{"formula": "TaMoB2", "sg": "C2, #5", "xc": "DFT-PBEsol", "volume [Å³/atom]": 10.6}
{"formula": "PtCuZn4", "sg": "C2/m, #12", "xc": "DFT-HSE06", "volume [Å³/atom]": 14.0}